Within DFT-r2SCAN, ordered In1.5Ga1.5NPAs (space group #1) is found to have an average In nearest-neighbor distance of 2.177 Å.